1. intermetallic AuIn2 (Fm-3m, No. 225): LDA near-Fermi-level density of states (DOS, window half-width ≈ 0.2 eV) 0.346 states/eV per atom, average Fermi velocity 11.35 10⁵ m/s
2. Cd4Se7TeZn4 (Pmm2, No. 25), [001]–[100] shear strain: +1.5%: r2SCAN directionally averaged hole effective mass (harmonic mean) 0.266 m₀, elastic strain energy 0.514 meV/atom, shear component of the stress tensor 0.416 GPa
3. rubidium copper germanide RbCuGe2 (P42/mmc, No. 131): AM05 lowest optical phonon frequency at Γ (imaginary shown as negative) -64.64 1/cm
4. chromium diarsenide (C2/m, No. 12): HSE06 (remark: doubtful: it includes the strain energy of another functional's geometry) formation energy 0.2 eV/atom